Task: estimate the RPBE//r2SCAN+rVV10 result for the ligand transfer O* + SF4 → O-SF3* + F*, which hands F to a top Si atom (originally bonded to 4 O) on a-SiO₂ with free OH at 1.4 per nm² (1.45 nm² cell) (remark: not checked against measurements; one patch of a glass that a learned potential made; the site is in a strained three-membered ring; the surface is metastable, as it has a lower form).
Answer: activation barrier (from the adsorbed state) 1.18 eV, transition-state energy (relative to the separated reactants) 1.35 eV and overall barrier (largest rise from any state to a later one) 1.35 eV

Task: estimate the transition-state theory on r2SCAN+rVV10 result for the reaction Ru(PhEt)(Et-chd) → RuC8H12(H)* + C8H10* (addition of the surface's N-H to its Et-chd ligand and its Ru, with what it took from the surface in brackets, in which further bonds part too; Ru(PhEt)(Et-chd) = (1-ethyl-1,4-cyclohexadiene)(ethylbenzene)ruthenium) on OH- and NH-terminated β-Si₃N₄(0001) (6.0 OH/nm², 6.0 NH/nm²) (1.50 nm² cell, gas at 10 Pa) (remark: this method missed its lab check on sticking probabilities; a by-product's leaving isn't counted; a higher saddle may lie on the way; a lower path may exist; a spin crossing wasn't calculated; other bonds change too; the path runs on past a lower product; the product can fall back, so it assumes a further step that takes 1 s; the slab has a lower form; with estimated vibrations).
Answer: log10 of the net rate per site in s⁻¹, ignoring competing reactions (150 °C) -26.9, log10 of the net rate per site in s⁻¹, ignoring competing reactions (250 °C) -24.8, log10 of the net rate per site in s⁻¹, ignoring competing reactions (350 °C) -23.3 and log10 of the net rate per site in s⁻¹, ignoring competing reactions (450 °C) -22.2